Simulation summary

| formula | system | method | remark | result |
|---|---|---|---|---|
| substitutional W on Ni sites at the Σ11 (113)[1-10] symmetric tilt grain boundary of fluorite-type NiSi2 | 1 solute atom per 0.72 nm² | PBEsol | not checked against measurements | segregation energy from a substitutional site in bulk NiSi2 (negative if bound) (most stable site) -0.77 eV |
| Ni on a Si site at the Si-terminated NiSi2(111)/O-terminated α-quartz SiO2(0001) coincidence interface | antisite on the Si sublattice at 3.5 Å from the interfacial plane, 0.88 nm² per antisite, 7:4 supercell matching, rotation 19.1°, in-plane strain in SiO2 of 2.4% and 2.4% | r2SCAN | not checked against measurements; an idealized interface, with no sites tried inside the SiO2; the partner has distorted | segregation energy from a substitutional site in bulk NiSi2 (negative if bound) 0.97 eV |